Simulation summary

CsH3Sr (#221); a fit to the RPA's screening (on r²SCAN's bands); inverse range of the screening 1.15 Å⁻¹
Cl6SeTl2 (#225); a fit to the RPA's screening (on r²SCAN's bands); inverse range of the screening 1.24 Å⁻¹
BeGe2S6Sr (#1); a fit to the RPA's screening (on r²SCAN's bands); inverse range of the screening 1.26 Å⁻¹
scheelite-type NaIO4 (I41/a); a fit to the RPA's screening (on r²SCAN's bands); inverse range of the screening 1.35 Å⁻¹
chlorargyrite (silver monochloride); a fit to the RPA's screening (on r²SCAN's bands); inverse range of the screening 1.36 Å⁻¹
GaOCl (Pca21); a fit to the RPA's screening (on r²SCAN's bands); inverse range of the screening 1.29 Å⁻¹
Ag2Br6Ti (#148); a fit to the RPA's screening (on r²SCAN's bands); inverse range of the screening 1.21 Å⁻¹
TlPF6 (thallous hexafluorophosphate) (#205); a fit to the RPA's screening (on r²SCAN's bands); inverse range of the screening 1.36 Å⁻¹